Simulation summary

| Compound | Space group | Theory | Result | experimental value |
|---|---|---|---|---|
| Mg-Ir-Al compound MgIr₂Al₂ | I4/mmm | r2SCAN+rVV10 | E_f -0.8 eV atom⁻¹ | - |
| ScSO₄Cl | P4/nmm | hybrid DFT (HSE06) | calculated minimum vertical gap between the valence and conduction bands 6.20 eV | - |
| InPS₄ | I4̄ | r2SCAN+rVV10 | ρ 3.16 g/cm^3; cohesive energy 3.57 eV atom⁻¹ | density = 3.177 g/cm³ (tetragonal, calculated from X-ray cell) |
| famatinite-type Cu₃AsSe₄ | - | DFT (r2SCAN) | ρ 5.64 g/cm^3; formation energy with respect to competing phases -17 meV per atom; cohesive energy 3.28 eV atom⁻¹; density of states at the Fermi level 0.23 per eV per atom | density = 5.61 g/cm³ |
| Lu-Pt-Au compound LuPt₂Au | P4/mmm | DFT-PBEsol | smallest principal value of the phonon-limited resistivity tensor at 300 K 10.24 uOhm cm; resistivity anisotropy ρ_max/ρ_min 1.63; phonon-limited electrical resistivity at 77 K from the Ziman formula 2.78 uOhm cm; phonon-limited TCR at 300 K 0.346 % per K; electron mean free time in the Drude model at 300 K 56.5 fs; PBEsol plasma energy 2.51 eV | - |
| Sc3Be8P8 | P-3m1 | DFT (r2SCAN) | ρ 2.74 g/cm^3; formation energy with respect to competing phases 62 meV per atom; cohesive energy 4.38 eV atom⁻¹; density of states at the Fermi level 0.23 per eV per atom | - |
| HgRaTeS | Cmc2₁ | DFT (r2SCAN) | calculated Kane energy EP of the lowest direct interband transition 1.85 eV; calculated energy of the absorption threshold above the fundamental gap 0.11 eV | - |
| strontium aluminum silicide Sr₄AlSi₇ | R3 | DFT (r2SCAN) | E_f -0.4 eV atom⁻¹ | - |
| sodium barium scandium hydride NaBaScH₆ | F4̄3m | DFT (r2SCAN) | calculated band gap 2.9 eV | - |
| AgF3 | P212121 | r2SCAN+rVV10 | mean atomic volume 14 Å³ per atom | - |
| Th-Mn-Fe compound ThMn₂Fe₃ | P6mm | r2SCAN, from the Fermi surface | average unscreened plasma frequency 2.15 eV | - |
| strontium rhodium silicide SrRhSi₃ | I4mm | DFT (r2SCAN) | net magnetization 0.0 μB/atom | - |
| LiB₂F₇ | P3 | DFT (r2SCAN) | net magnetization 0.0 μB/atom | - |
| Cs-Pt-Au compound Cs₄PtAu₃ | C2/m | DFT-PBEsol | net magnetization 0.0 μB/atom | - |
| TiLiSiAs | P4/nmm | DFT (r2SCAN) | net magnetization 0.0 μB/atom | - |
| calcium cobalt silicide CaCo₂Si₂ | I4/mmm | DFT (r2SCAN) | mean atomic volume 15 Å³ per atom | - |
| barium tungsten phosphide Ba₂W₃P₃ | P6̄m2 | DFT-PBE | E_f -0.6 eV atom⁻¹ | - |
| lithium palladium hydride LiPdH | I4₁md | DFT-PBEsol | ρ 6.33 g/cm^3; density of states at the Fermi level 0.25 per eV per atom | - |
| CuCsSeO₃ | P2₁/m | DFT (r2SCAN) | net magnetization 0.0 μB/atom | - |
| CsSb4O6Cl | P6/mmm | r2SCAN+rVV10 | ρ 4.59 g/cm^3; formation energy with respect to competing phases 76 meV per atom; cohesive energy 4.05 eV atom⁻¹ | - |
| thallium copper telluride TlCuTe | Pnma | DFT (r2SCAN) | net magnetization 0.0 μB/atom | - |
| niobium rhodium germanide NbRhGe | Pnma | DFT (r2SCAN) | mean atomic volume 15 Å³ per atom | - |
| potassium bismuth titanium oxide KBiTi₂O₆ | P1 | DFT (r2SCAN) | mean atomic volume 12 Å³ per atom | - |
| lead thorium iodide PbThI₆ | R3 | hybrid DFT (HSE06) | calculated minimum vertical gap between the valence and conduction bands 4.08 eV | - |
| lithium thallium bismuth fluoride Li₂TlBi₃F₁₆ | P4̄ | DFT (r2SCAN) | net magnetization 0.0 μB/atom | - |
| Zr2(CN2)N2 | P-3m1 | hybrid DFT (HSE06) | calculated band gap 3.0 eV | - |
| Ag2PbBr4 | Cmmm | r2SCAN, of the electrons alone | optical index n 2.197; birefringence Δn 0.102 | - |
| thorium magnesium silicide Th₃Mg₂Si₃ | P6₃/mcm | DFT (r2SCAN) | net magnetization 0.0 μB/atom | - |
| KCsTeO₃ | P3̄m1 | an independent-particle absorption spectrum (r2SCAN, shifted to HSE06's gap) | high-frequency dielectric constant ε∞ in the independent-particle approximation 3.04; Abbe number Vd 29.9; polarization-dependent absorption edge shift 0.10 eV; absorption coefficient at 240 nm 23.77 per μm; calculated energy of the absorption threshold above the fundamental gap 0.16 eV | - |
| silver vanadium oxide AgVO₃ | R3c | r2SCAN+rVV10 | net magnetization 0.0 μB/atom | - |
| potassium barium magnesium silicide K₃BaMgSi | Pmmn | DFT (r2SCAN) | E_f -0.2 eV atom⁻¹ | - |
| calcium chloride CaCl₂ | Pa3̄ | hybrid DFT (HSE06) | calculated band gap 6.9 eV | CaCl2 (Pnnm): band gap = 10.5 eV (single crystal, XPS and quantum yield) |